DFT results

* Ba24Sr7GeO32 [R3m, #160]: r2SCAN meta-GGA bulk elastic modulus 71 GPa
* Li2SnSe3 [Cc, #9]: r2SCAN+rVV10 enthalpy of formation -0.9 eV atom⁻¹
* Cr5N6 [P63/mcm, #193]: r2SCAN+U largest site-resolved magnetic moment 2.32 μB, saturation magnetic polarisation Js 0.00 T, unsigned degree of spin polarisation at EF 0.00 %
* ZnInAsSe [Pmn21]: HSE06 hybrid DFT computed Eg (direct) 1.09 eV, computed band gap including spin-orbit coupling 1.03 eV
* LaPd2In2 [P21/m], (010) surface: r2SCAN meta-GGA electron work function 3.7 eV
* LiYb2Cl5 [C2/c], (310) surface: r2SCAN+rVV10 (remark: perhaps lowered by a distortion) specific surface energy 0.5 J/m2
* Sc2InS [P63/mmc]: r2SCAN meta-GGA computed band gap 0.0 eV
* Sr16WSi7O32 [P1, #1]: r2SCAN0 density 4.82 g/cm³, energy relative to the most stable decomposition products 37 meV per atom
* CaAgP(0001) [P63/mmc, #194]: r2SCAN meta-GGA specific surface energy 1.0 J/m2
* Ti4MoCo [P3m1, #156]: r2SCAN meta-GGA average surface energy γ_avg of the Wulff particle 2.146 J/m2, equilibrium crystal shape (ECS) flatness 1, Wulff shape elongation 1.03, degree of sphericity of the equilibrium crystal habit 0.97, formation energy of a 5 nm nanoparticle 0.154 eV atom⁻¹
* Pd2Sb [Cmc21, #36]: DFT (PBEsol) enthalpy of formation -0.5 eV atom⁻¹
* Zr5Ge4 [Pnma, #62]: r2SCAN meta-GGA magnetic moment per atom 0.0 Bohr magnetons per atom
* MoIn3Al8Sb12(010) [P1, #1]: r2SCAN+rVV10 specific surface energy 0.8 J/m2
* Lu17Al6TaO36 [P1, #1]: HSE06 hybrid DFT computed band gap 1.8 eV
* Cu2CdSiTe3S [Cm, #8]: r2SCAN+rVV10 bulk elastic modulus 62 GPa
* Al2BiP [I-42d]: HSE06 hybrid DFT computed Eg (direct) 1.45 eV, computed band gap including spin-orbit coupling 1.17 eV
* Y2Ir2O7 [Fd-3m]: r2SCAN, with the LDA for the positron lifetime of delocalized positrons in the perfect lattice 146.6 ps
* CoPt4 [I4/mmm, #139]: r2SCAN meta-GGA shear modulus μ 84 GPa, Young modulus 226 GPa
* HfZr3(10-12) [P63/mmc, #194]: r2SCAN meta-GGA electron work function 3.5 eV
* Cs2GeTe4 [Pnma], (101) surface: the study of adsorption in HSE06+D4 (starting from r2SCAN+rVV10's structures) (remark: at this coverage) H adsorption energy (HSE06+D4) 0.56 eV
* NaTa2C3 [P-3m1, #164]: r2SCAN meta-GGA enthalpy of formation 0.0 eV atom⁻¹
* Ni3Si4 [R-3m, #166]: r2SCAN meta-GGA enthalpy of formation -0.4 eV atom⁻¹
* PaZrCo(221) [P4/mbm, #127], no spin: r2SCAN meta-GGA specific surface energy 1.8 J/m2
* Hf4Pt2In5 [P2/m, #10]: r2SCAN meta-GGA bulk elastic modulus 104 GPa
* Zn2GeTe4 [I-42m, #121]: HSE06+D3 volume per atom 29 A^3/atom
* Y3FeGe3(20-1) [C2/m, #12]: r2SCAN meta-GGA electron work function 2.6 eV
* CoIrBe2(331) [Fm-3m, #225]: r2SCAN meta-GGA electron work function 4.8 eV
* MgZnO2 [Pmc21, #26]: HSE06 hybrid DFT (remark: or more) minimum vertical separation between the two lowest conduction bands near the CBM (HSE06) 3 eV
* ilmenite-type CuVO3 [R-3, #148], wavelength: 589: HSE06 with independent particles ion-clamped IPA dielectric constant computed on HSE06 bands 11.02
* Pb15IrTe24 [P1, #1]: r2SCAN+rVV10 computed band gap 0.0 eV
* Ho3CuSnS7 [P63, #173]: HSE06 hybrid DFT density 5.94 g/cm³, energy relative to the most stable decomposition products 24 meV per atom [lab value: density = 6.01 g/cm³ (hexagonal, calculated from X-ray cell)]
* orthorhombic MnNiSi: r2SCAN meta-GGA Wulff shape elongation 1.01, equilibrium crystal shape (ECS) flatness 1.04, proportion of the equilibrium particle surface occupied by the dominant facet type 34 %, average surface energy γ_avg of the Wulff particle 1.896 J/m2, formation energy of a 5 nm nanoparticle -0.349 eV atom⁻¹, degree of sphericity of the equilibrium crystal habit 0.95